At the PBEsol on HSE06 geometries level, a pair made of the N vacancy and a substitutional Mn impurity at the Ga site in wurtzite gallium mononitride (charge +1, spin 2, about Cs symmetry, nucleus: Ga with 3 N at 1.93 to 1.95 Å, 3.26 Å from the atom with the most spin, mean of 2 alike) shows an e²qQ/h for ⁶⁹Ga of 41.2 MHz and a N↑ − N↓ in the atom's Voronoi cell of 0.035 electrons.